## layered hexagonal phase of Al<sub>0.83</sub>Sc<sub>0.17</sub>N with a gallium cation fraction of 33.3%, constrained to stay flat, unstressed, disorder represented by a single Al<sub>24</sub>Ga<sub>16</sub>Sc<sub>8</sub>N<sub>48</sub> quasirandom cell
LDA results
remark: not checked against measurements
energy referenced to the wurtzite polymorph: 216.0 meV per formula unit

## zinc blende GaN doped with 4.17% Lu on the cation sites, unstressed, disorder represented by a single Ga<sub>46</sub>Lu<sub>2</sub>N<sub>48</sub> quasirandom cell
LDA results
remark: not checked against measurements
energy referenced to the wurtzite polymorph: 15.4 meV per formula unit

## rock-salt Al<sub>0.75</sub>Sc<sub>0.25</sub>N doped with 12.5 at.% Gd (cation basis), unstressed, disorder represented by a single Al<sub>30</sub>Sc<sub>12</sub>Gd<sub>6</sub>N<sub>48</sub> quasirandom cell
PBEsol results
remark: the same calculation in r2SCAN+rVV10 missed its lab check
energy referenced to the wurtzite polymorph: 136.5 meV per formula unit

## zinc blende GaN with Ca on 8.33% of the cation sites and Hf on 8.33% of the cation sites, stress-free, one quasi-random Ga40Ca4Hf4N48 cell
PBEsol results
remark: not checked against measurements
energy referenced to the wurtzite polymorph: 26.6 meV per formula unit